Computed values

According to r²SCAN+rVV10, a C atom (in C12H29N3Ta; bonded to 3 H and C; one of 7 alike) of the adsorbed product of the step O-H* + Ta(NtBu)(NEt2)3 → O-Ta(NtBu)(NEt2)2* + HNEt2 on hydroxylated monoclinic HfO2(001), with 7.6 bridging OH per nm² (coverage 0.95 per nm²) (remark: the product may have lower forms) has a bond length d(C-H) of 1.09 Å, a d_C-C of 1.53 Å and a perpendicular height above the outermost heavy atom of the adsorbate-free substrate of 3.2 Å. According to r²SCAN+rVV10, a C atom (bonded to H, 2 C and Zr; one of 5 alike) of intact adsorbed ZrCp(NMe2)3 on clean Cu(111) surface (surface coverage 0.67 nm⁻²) has a bond length d(C-H) of 1.08 Å, a minimum bond distance r$_{min}$(C–C) of 1.41 Å, a longest C-C bond distance of 1.42 Å, a bond length d(C-Zr) of 2.58 Å and a perpendicular height above the outermost heavy atom of the adsorbate-free substrate of 5.3 Å. At the r²SCAN+rVV10 level, a C atom (bonded to H, 2 C and Hf; one of 8 alike) of intact adsorbed Hf(MeCp)2Me(OMe) on Ru(0001)-(2×2) with 0.25 ML of O in hcp sites (surface coverage 0.57 nm⁻²) (remark: at best metastable, as a reacted form is lower) shows a bond length d(C-H) of 1.08 Å, a d_C-C of 1.42 Å, a bond length d(C-Hf) of 2.50 Å and a perpendicular height above the outermost heavy atom of the adsorbate-free substrate of 3.8 Å. According to r²SCAN+rVV10, a C atom (in C3H9Si; bonded to 3 H and Si; one of 3 alike) of reacted SiMe3Cl (split into C3H9Si (on Si) and Cl (on Si)) on bare Si(111), with adatoms and rest atoms (2×2) (coverage 0.65 per nm²) (remark: the real surface's full reconstruction is left out; other products may be lower) has a bond length d(C-H) of 1.09 Å, a bond length d(C-Si) of 1.87 Å and a perpendicular height above the outermost heavy atom of the adsorbate-free substrate of 2.0 Å. At the r²SCAN+rVV10 level, a surface C atom (bonded to 3 H, and to C of the adsorbate; 1.0 Å below the adsorbate-free surface's top heavy atom) beside reacted CH2 (turned into C2H5 (with CH3 from the slab, on Si)) on SiO$_{2}$(101) (α-cristobalite, OSiMe3: 2.4 nm⁻², OH: 2.4 nm⁻²) (surface coverage 0.61 nm⁻²) (remark: one of several forms of this termination; other products may be lower) shows a bond length d(C-H) of 1.09 Å and a C–C(adsorbate) bond length of 1.53 Å. At the r²SCAN+rVV10 level, a C atom (in C7H10NZr; bonded to 2 H, N and Zr) of the adsorbed product of the step O-Zr(C5H5)(NMe2)2* → O-Zr(C5H5)(NMeCH2)* + HNMe2 (earlier: ZrCp(NMe2)3 binds at O-H and loses NMe2 as HNMe2) on hydroxylated monoclinic ZrO2(-111), with 4.5 bridging OH per nm² (coverage 0.75 per nm²) (remark: the product may have lower forms) shows a bond length d(C-H) of 1.09 Å, a bond length d(C-N) of 1.46 Å, a bond length d(C-Zr) of 2.22 Å and a perpendicular height above the outermost heavy atom of the adsorbate-free substrate of 1.7 Å.